Computed values

We ran r2SCAN with semicore states on an O atom (bonded to 2 Ga and 1 Zn at 1.82 to 2.01 Å) in amorphous ternary oxide containing gallium and zinc in a mole ratio of 2 to 1 (no defects, quench #4) (remark: such values missed their lab check; a learned potential made the glass) and found that its ¹⁷O quadrupole coupling constant (C_Q) is 5.23 MHz.

We ran LAK on r2SCAN geometries on bulk ZnO (P63mc) in which germanium occupies 2.78% of the zinc positions (impurity density 1.2×10²¹ cm⁻³) (periodically repeated neutral impurity with 3m point symmetry, at the pure host's r2SCAN lattice constants, SOC not included) (remark: the same calculation in HSE06 missed its lab check; another form is close in energy, and other methods may prefer it) and found that its calculated ΔEg on doping (host-like band edges) is -0.178 eV.

When the band of the O-H stretch of hydrogen-bonded OH bonded to In and Zr (one mode per cell) at the reacting site after the step O-ZrCl3* + H2O → O-ZrCl2(OH)* + HCl (earlier: ZrCl4 binds at O-H and loses Cl as HCl) on amorphous InGaZnO4 with 6.9 OH/nm² (1.2 nm² supercell) is calculated with GGA-PBEsol (remark: such values missed their lab check in r2SCAN+rVV10; one small patch, and a learned potential made the glass; other bonds also changed, which the equation doesn't show; the product may have lower forms), the harm. freq. is 2632 cm-1.

When IrF6 adsorbed on Si-terminated IrSi(011) (axes b < a < c) precovered with 10.2 H per nm² (1.57 nm² cell) is calculated with rev-vdW-DF2, the Bader net charge Q_ads is -1.86 e, the work function change upon adsorption, ΔΦ is 1.29 eV and the highest harmonic wavenumber of the adsorbate is 633 cm-1.